First-principles data

Formula	Space group	Case	Functional	Result
ε-Au3In	-	+1.6% [100] uniaxial strain	PBEsol	longest distance from In to its first shell of neighbours 2.967 Å; mean transverse strain -0.710 %
SiGe5Sb8	Pm	-	PET-OMat-S (machine-learned potential)	formation energy 0.27 eV per atom
Pd8In3Sb	P-6m2	-	LAK	density of states within about 0.4 eV of the Fermi level 0.422 states/eV per atom
cubic CsPbBr3	Pm-3m	-2.4% uniaxial strain along [111], other dimensions held	PBE0	calculated band gap 2.83 eV